First-principles data

At the DFT (LDA) level, a neutral O interstitial in Pt5S5Se4Te (P3m1) (45-atom cell) shows a DOS within ~0.4 eV of EF of 0.258 states/eV per atom.
At the DFT-PBEsol level, rhombohedral Ni2BaGe (R-3m, rhombohedral) shows a DOS within ~0.4 eV of EF of 0.691 states/eV per atom.
According to DFT (LDA), neutral gallium on the tin site in hexagonal SnAl3Ga2Ba5 (P-6m2, hexagonal) (44-atom cell) (remark: doubtful) has a DOS within ~0.4 eV of EF of 0.498 states/eV per atom.
According to MS-B86bl, an antimony dopant on a bismuth site in tetragonal BiInPt5 (P4/mmm, tetragonal) (1 in 4) has a DOS within ~0.4 eV of EF of 0.355 states/eV per atom.
According to DFT-PBEsol, Ta substituting for Cu (site 1 of 2) in famatinite Cu3SbS4 (I-42m) (1 in 12) has a DOS within ~0.4 eV of EF of 0.307 states/eV per atom.
At the DFT-HSE06 level, Sb substituting for Ta (site 1 of 2) in TaIr (Pmma) (1 in 12) shows a DOS within ~0.4 eV of EF of 0.575 states/eV per atom.
At the DFT-r2SCAN level, the neutral nitrogen vacancy in trigonal VTaN (P3m1, trigonal) (27-atom cell) shows a DOS within ~0.4 eV of EF of 0.603 states/eV per atom.
At the DFT-HSE06 level, an indium dopant on a gold site in monoclinic AgAu4 (C2/m, monoclinic) (1 in 24) shows a DOS within ~0.4 eV of EF of 0.233 states/eV per atom.
At the BLYP level, tetragonal Pd9WMg2 (P4/mmm, tetragonal) shows a DOS within ~0.4 eV of EF of 0.679 states/eV per atom.
At the DFT-PBEsol level, neutral iron on the gallium site (next to 4 Fe and 8 Rh) in tetragonal Ga2AuRh4Fe (P4/mmm, tetragonal) (32-atom cell) shows a DOS within ~0.4 eV of EF of 0.818 states/eV per atom, a near-EF spin polarization of 2.06 %, a total magnetic moment per cell of 21.14 μ_B and a maximum local spin moment of 3.116 μ_B.
At the DFT-PBEsol level, tantalum on a lattice site in bcc Fe (6.25% Ta) shows a DOS within ~0.4 eV of EF of 0.833 states/eV per atom, a near-EF spin polarization of 23.35 %, a total magnetic moment per cell of 30.95 μ_B and a maximum local spin moment of 2.340 μ_B.
At the SOGGA level, neutral zirconium on the lead site in hexagonal Pb3Zr5Se (P6_3/mcm, hexagonal) (36-atom cell) shows a DOS within ~0.4 eV of EF of 0.608 states/eV per atom.
According to LAK, hexagonal NbTaIn2N4 (P-6m2, hexagonal) has a DOS within ~0.4 eV of EF of 0.042 states/eV per atom.
At the MS1 level, a neutral platinum self-interstitial in monoclinic PdPt7Ge2Si6 (Pm, monoclinic) (32-atom cell) shows a DOS within ~0.4 eV of EF of 0.249 states/eV per atom.
According to DFT-HSE06, a gold dopant on a silver site in orthorhombic Ag2K3F7 (Ccce, orthorhombic) (1 in 4) (remark: doubtful: the average over energy may be far from the value at the Fermi level itself, and can even change the other way) has a DOS within ~0.4 eV of EF of 0.161 states/eV per atom.
At the HISS level, neutral platinum on the germanium site in tetragonal PtCuCaGe2 (I-4m2, tetragonal) (25-atom cell) shows a DOS within ~0.4 eV of EF of 0.323 states/eV per atom.